Computed values

Compound & Space group & System & Theory & Remark & Result \\
\hline
triclinic Pb2Y3Si2 & P-1 & - & r²SCAN & - & mean atomic volume 25 Å3/atom \\
hexagonal AlMgCa (10-10) & P-62m & 13.5-Å-thick slab & SG4 & doubtful: it includes the strain energy of another functional's geometry & surface energy 1.0 J m-2 \\